Task: estimate the r²SCAN result for As1 N1 Ni2 Y1 [Cmcm].
Answer: plasma frequency 3.55 eV, rms Fermi velocity 3.27 ×10⁵ m/s, resistivity times mean free path 14.1 ×10⁻¹⁶ Ω m², lowest plasma frequency 3.15 eV, highest plasma frequency 3.78 eV and resistivity times mean free path along best axis 13.0 ×10⁻¹⁶ Ω m²

Q: What does r²SCAN give for As2 Co1 Pd1 Zr4 [Pm]?
A: The plasma frequency is 2.15 eV, the rms Fermi velocity is 2.46 ×10⁵ m/s, the resistivity times mean free path is 28.0 ×10⁻¹⁶ Ω m², the lowest plasma frequency is 1.94 eV, the highest plasma frequency is 2.43 eV and the resistivity times mean free path along best axis is 22.3 ×10⁻¹⁶ Ω m².